Simulation summary

Co$_{6}$HfZr$_{2}$Si$_{6}$ (cobalt hafnium zirconium silicide) (C2/m), +1.8% shear deformation between [010] and [001] by r2SCAN → mean distance to the nearest neighbour 2.345 Å, shortest distance from Si to its first shell of neighbours 2.215 Å, longest distance from Si to its first shell of neighbours 2.352 Å
NbZrSTe3 (P3m1), on the lattice of NbPtSTe3 by r2SCAN+rVV10 → mean distance to the nearest neighbour 2.744 Å, mean distance from the Zr site to its 6 nearest neighbours 2.860 Å
Cd$_{3}$Mg$_{2}$Te$_{5}$ (cadmium magnesium telluride) (R3m), under biaxial strain of +2.4% in the (0001) plane, other dimensions fixed by r2SCAN → mean distance to the nearest neighbour 2.852 Å, shortest distance from Te to its first shell of neighbours 2.825 Å, longest distance from Te to its first shell of neighbours 2.884 Å
CaGaAsO (P6$_{3}$mc), +1.5% shear deformation between [0001] and [1$\bar{1}$00] by HSE06 → mean distance to the nearest neighbour 2.126 Å, shortest distance from Ga to its first shell of neighbours 1.867 Å, longest distance from Ga to its first shell of neighbours 1.867 Å
Co$_{2}$Ir$_{3}$Al$_{4}$ intermetallic (Pmmm), up-up-down spin configuration by PBEsol → mean distance to the nearest neighbour 2.485 Å
Ir$_{2}$Bi$_{5}$O$_{12}$ (iridium bismuth oxide) (C2/m), +2.25% shear deformation between [001] and [010] by r2SCAN → mean distance to the nearest neighbour 2.167 Å, shortest distance from O to its first shell of neighbours 1.977 Å, longest distance from O to its first shell of neighbours 2.475 Å
Lu$_{3}$PbC (lutetium lead carbide) (Pm$\bar{3}$m), at the lattice parameters of Lu$_{3}$SnC by r2SCAN → mean distance to the nearest neighbour 2.565 Å, mean distance from the Pb site to its 12 nearest neighbours 3.351 Å
CuF2 (Cmce), on the lattice of AuF2 by r2SCAN+D3(BJ) → mean distance to the nearest neighbour 1.999 Å, mean distance from the Cu site to its 4 nearest neighbours 1.999 Å
tetramanganese nitride (Pm$\bar{3}$m), ε = +1.6% along [111], all other strain components zero by PBEsol (remark: doubtful) → mean distance to the nearest neighbour 2.005 Å, shortest distance from Mn to its first shell of neighbours 1.854 Å, longest distance from Mn to its first shell of neighbours 2.636 Å
NaVS2 (R3m), +2% uniaxial strain along [11-20], other dimensions held by PBEsol (remark: not the ground state) → mean distance to the nearest neighbour 2.527 Å, shortest distance from S to its first shell of neighbours 2.426 Å, longest distance from S to its first shell of neighbours 2.441 Å
V$_{2}$Ta$_{5}$ intermetallic (I4/mmm), at the lattice parameters of Zr$_{2}$Ta$_{5}$ by r2SCAN → mean distance to the nearest neighbour 2.903 Å, mean distance from the V site to its 13 nearest neighbours 3.013 Å
RuCu$_{3}$Al intermetallic (I4mm), at the lattice parameters of CoCu$_{3}$Al by PBEsol → mean distance to the nearest neighbour 2.444 Å, mean distance from the Ru site to its 14 nearest neighbours 2.668 Å
VSnO$_{4}$ (vanadium tin oxide) (I4$_{1}$md), moments alternating up-down-up-down by PBEsol → mean distance to the nearest neighbour 1.939 Å
AgNi3Cu2 (P-3m1), on the lattice of CoNi3Cu2 by r2SCAN → mean distance to the nearest neighbour 2.444 Å, mean distance from the Ag site to its 12 nearest neighbours 2.502 Å
TiMnFePt intermetallic (F$\bar{4}$3m), under biaxial strain of +2.25% in the (001) plane, other dimensions fixed by PBEsol → mean distance to the nearest neighbour 2.631 Å, shortest distance from Pt to its first shell of neighbours 2.631 Å, longest distance from Pt to its first shell of neighbours 2.631 Å
Hf$_{2}$FeN (hafnium iron nitride) (P6$_{3}$/mmc), at the lattice parameters of Hf$_{2}$GaN by r2SCAN → mean distance to the nearest neighbour 2.422 Å, mean distance from the Fe site to its 12 nearest neighbours 3.000 Å
Sc$_{2}$TiCu intermetallic (P4/mmm), ε = -1.5% along [001], all other strain components zero by r2SCAN → mean distance to the nearest neighbour 2.864 Å, shortest distance from Sc to its first shell of neighbours 2.803 Å, longest distance from Sc to its first shell of neighbours 3.113 Å
Ta5Cr2 (R-3m), +1.5% biaxial strain in the (0001) plane, other dimensions held by r2SCAN → mean distance to the nearest neighbour 2.635 Å, shortest distance from Ta to its first shell of neighbours 2.604 Å, longest distance from Ta to its first shell of neighbours 3.237 Å
Pt$_{3}$Au$_{7}$ intermetallic (Amm2), at the lattice parameters of Pt$_{3}$Pd$_{7}$ by r2SCAN → mean distance to the nearest neighbour 2.756 Å, mean distance from the Au site to its 12 nearest neighbours 2.775 Å
CuSnO$_{2}$ (copper tin oxide) (C2/m), under biaxial strain of -4.5% in the (010) plane, other dimensions fixed by r2SCAN+D3(BJ) → mean distance to the nearest neighbour 1.982 Å, shortest distance from O to its first shell of neighbours 1.916 Å, longest distance from O to its first shell of neighbours 1.916 Å
Ag$_{2}$CdSiS$_{3}$Te (Cm), under biaxial strain of +2.4% in the (001) plane, other dimensions fixed by HSE06 → mean distance to the nearest neighbour 2.369 Å, shortest distance from Te to its first shell of neighbours 2.540 Å, longest distance from Te to its first shell of neighbours 2.844 Å
Pt2Si (P-62m), +4.5% shear strain between [1-100] and [0001] by r2SCAN → mean distance to the nearest neighbour 2.413 Å, shortest distance from Pt to its first shell of neighbours 2.365 Å, longest distance from Pt to its first shell of neighbours 2.924 Å
ErSeI (Pmmn), under biaxial strain of +1% in the (001) plane, other dimensions fixed by rVV10 (remark: not the ground state) → mean distance to the nearest neighbour 2.934 Å, shortest distance from I to its first shell of neighbours 3.051 Å, longest distance from I to its first shell of neighbours 3.051 Å
V4Re (I4/m), on the lattice of Ta4Re by r2SCAN → mean distance to the nearest neighbour 2.749 Å, mean distance from the V site to its 14 nearest neighbours 3.017 Å
C6Br4O6Ru2 (C2/m), +3.6% shear strain between [100] and [010] by HSE06+D3 → mean distance to the nearest neighbour 1.536 Å, shortest distance from O to its first shell of neighbours 1.136 Å, longest distance from O to its first shell of neighbours 1.138 Å
SiGe (P$\bar{6}$m2), under biaxial strain of +1.5% in the (10$\bar{1}$0) plane, other dimensions fixed by HSE06 → mean distance to the nearest neighbour 2.407 Å, shortest distance from Ge to its first shell of neighbours 2.411 Å, longest distance from Ge to its first shell of neighbours 2.508 Å
Co$_{2}$PdSi$_{2}$ (cobalt palladium silicide) (P3m1), at the lattice parameters of Co$_{2}$NiSi$_{2}$ by PBEsol → mean distance to the nearest neighbour 2.278 Å, mean distance from the Pd site to its first shell of neighbours 2.398 Å
Hf$_{3}$FeRh$_{2}$ intermetallic (P4/mmm), under biaxial strain of +2.4% in the (001) plane, other dimensions fixed by r2SCAN → mean distance to the nearest neighbour 2.803 Å, shortest distance from Rh to its first shell of neighbours 2.813 Å, longest distance from Rh to its first shell of neighbours 3.294 Å
CrPt$_{5}$P (chromium platinum phosphide) (P4/mmm), 120-degree spiral spin configuration by PBEsol → mean distance to the nearest neighbour 2.516 Å
CoCu$_{3}$Al$_{6}$ intermetallic (P3m1), ε = -1.5% along [1$\bar{1}$00], all other strain components zero by r2SCAN → mean distance to the nearest neighbour 2.408 Å, shortest distance from Co to its first shell of neighbours 2.362 Å, longest distance from Co to its first shell of neighbours 2.754 Å
Ca$_{2}$Ti$_{2}$SnO$_{8}$ (calcium titanium tin oxide) (C2/m), ε = +3% along [001], all other strain components zero by HSE06 → mean distance to the nearest neighbour 2.025 Å, shortest distance from Ti to its first shell of neighbours 1.890 Å, longest distance from Ti to its first shell of neighbours 2.123 Å
Sn$_{6}$Se$_{5}$ (tin selenide) (C2/m), at the lattice parameters of Pb$_{6}$Se$_{5}$ by r2SCAN → mean distance to the nearest neighbour 2.851 Å, mean distance from the Sn site to its 5 nearest neighbours 3.067 Å